Within DFT-HSE06, trigonal MgYIr2Ga2 in No. 164 (remark: without LO-TO splitting) is found to have an ω_max(Γ) of 313 1/cm.

Within r²SCAN+rVV10, Cu3InSb2 in I4/mmm is found to have a D(E) averaged from about 0.2 eV below to about 0.2 eV above EF of 0.370 states/eV per atom.